Relaxed structures from a DFT study of the step Ge-H* + Hf(NMe2)4 → Ge-Hf(NMe2)3* + HNMe2 on Ge(111), with one H on each top Ge atom

They can include metastable forms, forms that only their symmetry keeps from distorting, and reference structures, such as a clean host or a free molecule. Many lattices were held, and may come from another functional. Learned potentials proposed many of the starting structures, and made any amorphous part.

A slab (6 C, 54 Ge, 35 H, 1 Hf and 3 N atoms), relaxed in r2SCAN+rVV10 with the first 27 atoms held:
99
Lattice="11.9997 0 0 -5.9999 10.3921 0 0 0 24" pbc="T T F"
H 0 0 4.75
H 4 0 4.75
H 8 0 4.75
H -2 3.464 4.75
H 2 3.464 4.75
H 6 3.464 4.75
H -4 6.928 4.75
H 0 6.928 4.75
H 4 6.928 4.75
Ge 0 0 6.291
Ge 4 0 6.291
Ge 8 0 6.291
Ge -2 3.464 6.291
Ge 2 3.464 6.291
Ge 6 3.464 6.291
Ge -4 6.928 6.291
Ge 0 6.928 6.291
Ge 4 6.928 6.291
Ge 0 2.309 7.108
Ge 4 2.309 7.108
Ge 8 2.309 7.108
Ge -2 5.773 7.108
Ge 2 5.773 7.108
Ge 6 5.773 7.108
Ge -4 9.237 7.108
Ge 0 9.237 7.108
Ge 4 9.237 7.108
Ge -0.002 2.308 9.542
Ge 4.002 2.308 9.542
Ge 2 5.775 9.543
Ge 7.998 2.322 9.553
Ge -2.009 5.775 9.553
Ge 6.007 5.779 9.554
Ge -3.996 9.228 9.554
Ge -0.009 9.228 9.553
Ge 4.014 9.232 9.553
Ge 6.004 1.149 10.355
Ge 2.002 1.153 10.35
Ge 9.996 1.153 10.356
Ge 0 4.618 10.35
Ge 4.002 4.618 10.35
Ge 7.998 4.627 10.407
Ge -2.005 8.074 10.407
Ge 2.005 8.086 10.356
Ge 6.012 8.079 10.407
Ge 5.997 1.148 12.793
Ge 2.002 1.158 12.786
Ge 10 1.161 12.795
Ge 0.006 4.617 12.786
Ge 3.999 4.615 12.786
Ge 2.01 8.08 12.795
Ge 7.997 4.684 12.87
Ge -2.054 8.044 12.87
Ge 6.063 8.052 12.871
Ge 0.004 0.006 13.572
Ge -1.995 3.472 13.577
Ge 2.003 3.463 13.573
Ge 5.997 3.459 13.569
Ge 0.01 6.923 13.569
Ge 4.011 6.92 13.577
Ge -2.006 10.386 13.576
Ge 2.003 10.391 13.577
Ge -3.997 6.926 13.898
H 0.021 0.112 15.123
H 3.975 0.081 15.126
H -1.904 3.448 15.127
H 5.901 3.415 15.114
H 2.006 3.462 15.122
H 0.099 6.855 15.114
H 3.949 6.854 15.127
H 2.005 10.389 15.127
H 8.469 3.317 16.56
H 7.105 4.426 16.612
H -1.376 7.377 16.613
H 4.669 8.327 16.557
H 6.311 8.952 16.614
H -1.095 9.111 16.555
Hf -3.987 6.92 16.701
C 8.011 4.119 17.156
C -1.56 8.317 17.155
C 5.589 8.321 17.156
N 8.917 5.243 17.334
N 6.108 6.974 17.334
N -2.986 8.541 17.334
H 3.118 0.252 17.413
H -1.312 4.104 17.412
H 4.237 6.01 17.41
C -1.861 4.854 17.999
C 5.16 6.111 17.999
C -3.258 9.794 18
H 7.691 3.693 18.12
H 5.578 5.114 18.149
H -1.207 5.715 18.148
H -1.03 8.254 18.117
H 5.379 8.811 18.119
H -4.33 9.931 18.151
H -2.071 4.412 18.985
H 4.881 6.515 18.983
H -2.768 9.831 18.985

A slab (6 C, 54 Ge, 35 H, 1 Hf and 3 N atoms), relaxed in rev-vdW-DF2 with the first 27 atoms held:
99
Lattice="11.9997 0 0 -5.9999 10.3921 0 0 0 24" pbc="T T F"
H 0 0 4.75
H 4 0 4.75
H 8 0 4.75
H -2 3.464 4.75
H 2 3.464 4.75
H 6 3.464 4.75
H -4 6.928 4.75
H 0 6.928 4.75
H 4 6.928 4.75
Ge 0 0 6.291
Ge 4 0 6.291
Ge 8 0 6.291
Ge -2 3.464 6.291
Ge 2 3.464 6.291
Ge 6 3.464 6.291
Ge -4 6.928 6.291
Ge 0 6.928 6.291
Ge 4 6.928 6.291
Ge 0 2.309 7.108
Ge 4 2.309 7.108
Ge 8 2.309 7.108
Ge -2 5.773 7.108
Ge 2 5.773 7.108
Ge 6 5.773 7.108
Ge -4 9.237 7.108
Ge 0 9.237 7.108
Ge 4 9.237 7.108
Ge -0.004 2.308 9.576
Ge 4.003 2.308 9.575
Ge 8.001 2.323 9.588
Ge -2.01 5.778 9.588
Ge 2 5.777 9.575
Ge 6.009 5.778 9.588
Ge -3.995 9.228 9.589
Ge -0.011 9.229 9.588
Ge 4.02 9.228 9.589
Ge 6.007 1.15 10.424
Ge 9.996 1.149 10.427
Ge 2.001 1.154 10.417
Ge 0 4.619 10.416
Ge 4.002 4.618 10.416
Ge 2.006 8.089 10.425
Ge 8 4.628 10.485
Ge -2.004 8.074 10.486
Ge 6.019 8.076 10.487
Ge 6.005 1.147 12.893
Ge 2.004 1.164 12.883
Ge 9.999 1.156 12.897
Ge 0.013 4.619 12.883
Ge 4.001 4.609 12.882
Ge 2.01 8.083 12.894
Ge 7.994 4.696 12.983
Ge -2.062 8.033 12.985
Ge 6.084 8.04 12.986
Ge 0.009 0.004 13.705
Ge -1.991 3.472 13.707
Ge 2.006 3.464 13.707
Ge 5.998 3.456 13.699
Ge 0.015 6.922 13.7
Ge 4.014 6.917 13.706
Ge -2.003 10.387 13.707
Ge 2.006 10.389 13.716
Ge -3.99 6.92 14.069
H 0.034 0.124 15.279
H 3.978 0.102 15.279
H -1.883 3.435 15.279
H 5.89 3.411 15.259
H 2.01 3.461 15.271
H 0.112 6.843 15.26
H 3.935 6.841 15.278
H 2.008 10.387 15.282
H 8.519 3.268 16.742
H 4.602 8.305 16.739
H -1.076 9.179 16.739
H 7.112 4.346 16.776
H -1.304 7.422 16.779
H 6.238 8.986 16.776
Hf -3.985 6.918 16.878
C 8.03 4.068 17.332
C 5.539 8.329 17.331
C -1.523 8.357 17.332
N 8.907 5.22 17.506
N 6.098 6.993 17.503
N -2.961 8.54 17.504
H 3.077 0.266 17.559
H -1.277 4.128 17.566
H 4.245 5.966 17.561
C -1.85 4.865 18.165
C 5.169 6.094 18.161
C -3.275 9.795 18.16
H 7.717 3.637 18.306
H 5.619 5.102 18.313
H -1.216 5.751 18.316
H -0.995 8.305 18.307
H 5.32 8.814 18.305
H -4.359 9.902 18.309
H -2.043 4.409 19.158
H 4.868 6.489 19.153
H -2.785 9.859 19.153

A slab (6 C, 54 Ge, 35 H, 1 Hf and 3 N atoms), relaxed in PBEsol with the first 27 atoms held:
99
Lattice="11.9997 0 0 -5.9999 10.3921 0 0 0 24" pbc="T T F"
H 0 0 4.75
H 4 0 4.75
H 8 0 4.75
H -2 3.464 4.75
H 2 3.464 4.75
H 6 3.464 4.75
H -4 6.928 4.75
H 0 6.928 4.75
H 4 6.928 4.75
Ge 0 0 6.291
Ge 4 0 6.291
Ge 8 0 6.291
Ge -2 3.464 6.291
Ge 2 3.464 6.291
Ge 6 3.464 6.291
Ge -4 6.928 6.291
Ge 0 6.928 6.291
Ge 4 6.928 6.291
Ge 0 2.309 7.108
Ge 4 2.309 7.108
Ge 8 2.309 7.108
Ge -2 5.773 7.108
Ge 2 5.773 7.108
Ge 6 5.773 7.108
Ge -4 9.237 7.108
Ge 0 9.237 7.108
Ge 4 9.237 7.108
Ge 0 2.305 9.553
Ge 4.004 2.307 9.553
Ge 8 2.322 9.564
Ge -2.007 5.776 9.562
Ge 2.001 5.772 9.553
Ge 6.008 5.777 9.562
Ge -3.996 9.228 9.562
Ge -0.009 9.228 9.564
Ge 4.014 9.23 9.564
Ge 6.006 1.149 10.377
Ge 2.005 1.151 10.373
Ge 9.998 1.152 10.378
Ge 0 4.615 10.372
Ge 4.004 4.617 10.373
Ge 8.001 4.628 10.427
Ge -2.005 8.073 10.427
Ge 2.005 8.084 10.378
Ge 6.015 8.076 10.427
Ge 2.003 1.158 12.82
Ge 6.001 1.151 12.826
Ge 10 1.157 12.828
Ge 0.006 4.617 12.819
Ge 4 4.614 12.82
Ge 2.008 8.081 12.827
Ge 7.997 4.693 12.898
Ge -2.06 8.037 12.898
Ge 6.078 8.041 12.897
Ge -1.999 3.472 13.617
Ge 2.004 3.462 13.611
Ge 6.003 3.462 13.605
Ge 0.006 6.924 13.606
Ge 4.017 6.923 13.615
Ge -5.993 10.388 13.608
Ge -2.001 10.38 13.615
Ge 2.004 10.39 13.616
Ge -3.991 6.922 13.96
H 0.028 0.081 15.175
H 3.985 0.062 15.184
H -1.92 3.449 15.185
H 5.926 3.43 15.161
H 2.008 3.46 15.167
H 0.075 6.865 15.161
H 3.965 6.867 15.184
H 2.007 10.388 15.174
H 8.512 3.325 16.61
H 4.654 8.289 16.607
H -1.118 9.149 16.606
H 7.118 4.42 16.659
H -1.368 7.394 16.663
H 6.299 8.95 16.663
Hf -3.985 6.922 16.767
C 8.035 4.122 17.217
C -1.57 8.338 17.216
C 5.582 8.303 17.217
N 8.923 5.252 17.409
N 6.116 6.969 17.408
N -2.992 8.543 17.408
H 3.086 0.26 17.471
H -1.289 4.13 17.48
H 4.25 5.982 17.471
C -1.854 4.879 18.074
C 5.18 6.095 18.068
C -3.281 9.79 18.068
H 7.709 3.678 18.182
H 5.612 5.093 18.221
H -1.203 5.755 18.229
H -1.022 8.284 18.182
H 5.356 8.805 18.182
H -4.365 9.917 18.223
H -2.059 4.425 19.066
H 4.886 6.496 19.061
H -2.785 9.843 19.061
